DFT results

DFT-r2SCAN predicts that lanthanum on the aluminum site in aluminium arsenide has a nearest-neighbour La–As distance, charge state +1 of 2.75 Å, an off-centre displacement of the La atom at charge +1 of 0.95 Å, a nearest-neighbour La–As distance, charge state 0 of 2.77 Å and an off-centre displacement of the La atom at charge 0 of 0.94 Å.